1. monoclinic Zr₄Cu₂In₅ (P2/m, No. 10): DFT (r2SCAN) atomic volume 20.4 Å3/atom